DFT results

rev-vdW-DF2 run on NiTi, thin (010)-oriented layer, about 10 Å thick, with Pt for the outermost Ni finished: work function Φ = 4.90 eV
LDA run on AgCaGe in #189 finished: density of states N(E) averaged over approximately EF ± 0.4 eV = 0.543 states/eV per atom
PBE run on Al3B2GaN6 in #8 finished: bulk modulus K = 223 GPa
PET-OMat-S (machine-learned potential) run on C8Hf7Zr in #12 finished: Voigt–Reuss–Hill shear modulus = 165.3 GPa, E_VRH = 400.7 GPa, Voigt-Reuss-Hill Poisson ratio ν_VRH = 0.212
PBEsol run on GeSb2Te4 in #166, Al atom occupying a Ge lattice site, 1 in 4 finished: length of lattice vector a = 4.255 Å, length of lattice vector c = 38.59 Å, average distance from the impurity site to the 6 nearest atoms = 2.851 Å, per-atom volume change ΔV/V0 = -0.142 %
HSEsol run on PtS4Sn in #156, Cr atom occupying a Pt lattice site, 1 in 4 finished: theoretical largest energy gap near the Fermi level = 0.701 eV, theoretical HOMO-LUMO gap = 0.172 eV, total magnetization of the cell = 2 μ_B, largest on-site spin moment = 3.134 μ_B
r²SCAN+SOC run on NNb, thin (11-20)-oriented layer, about 8 Å thick, with Zr for the outermost Nb finished: work function Φ = 3.75 eV
r²SCAN run on GeSi in #160 finished: length of lattice vector a = 3.923 Å, length of lattice vector c = 67.24 Å
PBE+D3(BJ) run on CGe2O2 in #119, neutral Ge vacancy, 25-atom cell, from the pure elements finished: E_f = 8.04 eV
HSE06@PBE run on H2Al2SO3, sheet (remark: doubtful) finished: E_vac − E_VBM = 3.54 eV
PBEsol+D3 run on Bi5SbTe9, two-dimensional structure finished: E_vac − E_VBM = 5.32 eV
LDA run on LiBiCl4 in C2/m finished: V/N = 23.9 Å³/atom
PBEsol run on PtSeTe in #156, neutral antisite Pt on the Te sublattice, 27-atom cell, from the pure elements finished: E_f = 1.43 eV
PBEsol run on BiLaOSe2 in #129 finished: theoretical Eg = 0.59 eV
PBEsol run on CoCu in P-6m2, (11-20) surface, 6.1 Å film finished: density of states N(E) averaged over approximately EF ± 0.2 eV = 1.117 states/eV per atom, spin polarisation of the electronic states near the Fermi level = -73.36 %, largest on-site spin moment = 1.821 μ_B
PET-OMat-S (machine-learned potential) run on CdZnS2 in R3m finished: V/N = 23.1 Å³/atom
LDA run on IrCoCu2Al4 in Cmm2, Pd substituting for Cu, 1 in 8 finished: density of states N(E) averaged over approximately EF ± 0.4 eV = 0.114 states/eV per atom
PBE+D3 run on zinc-blende TeZn finished: orientationally averaged effective hole mass (harmonic average) = 0.193 m_0; vs observed: hole mass = 0.6 m_e (zinc blende, single value)
PBEsol run on CeOSbZn in #129 (remark: doubtful) finished: density of states N(E) averaged over approximately EF ± 0.2 eV = 1.439 states/eV per atom
PBE+D3(BJ) run on MoReS4 in #12, two-dimensional structure, 2 layers finished: cleavage energy = 0.60 J/m^2
r²SCAN run on GeMg2P6Si2Zn in #8 finished: V/N = 20.9 Å³/atom
vdW-DF-cx run on rock-salt RbCl in Fm-3m, (001) surface, 9.8 Å film finished: theoretical minimum direct band gap = 5.332 eV; vs observed: bulk RbCl (rocksalt, Fm-3m): band gap = 8.2 eV (80 K, direct, Γ15(3/2)-Γ1 interband threshold, optical absorption)
LAK run on ClCsFH(010) surface in #46, 10.3 Å film finished: E_vac − E_VBM = 7.05 eV
r²SCAN run on hcp Re in #194, neutral H interstitial, 48-atom cell, from the pure elements (remark: doubtful) finished: E_f = 0.01 eV
PBEsol run on α-Sn(111) surface in #227, 7.6 Å film, hydrogen-capped finished: γ (relative to bulk and molecular H2) = 0.390 J/m^2
PBEsol run on AuPt7 in #225 finished: density of states N(E) averaged over approximately EF ± 0.4 eV = 1.267 states/eV per atom
PBEsol run on SSn2Te(11-20) surface in #166, 6.4 Å film finished: γ_surf = 0.51 J/m^2
PET-MAD-S 1.6 (machine-learned potential) run on Bi2Ca(001) surface in #63, 4.5 Å film finished: γ_surf = 0.49 J/m^2
HSE06@PBE run on SeTeZn2(11-20) surface in #160, 6.3 Å film finished: theoretical minimum direct band gap = 2.543 eV; vs observed: bulk ZnSe0.5Te0.5 (alloy, F-43m): band gap = 2.12 eV
LDA run on C2HfSi in #156, neutral Hf vacancy (site 3 of 3), 36-atom cell, from the pure elements (remark: doubtful: it includes the strain energy of another functional's geometry) finished: E_f = 8.55 eV
LDA run on MgN2Ta in #123 finished: density of states N(E) averaged over approximately EF ± 0.2 eV = 0.178 states/eV per atom, Fermi velocity averaged over the Fermi surface = 9.392 10⁵ m/s
r²SCAN run on WMoO6 in P4mm, neutral W vacancy, 32-atom cell (remark: doubtful: the cell's symmetry or starting geometry may have kept it from a lower structure) finished: mean outward displacement of first-shell atoms from the defect site = -0.401 Å, maximum host-atom displacement = 1.673 Å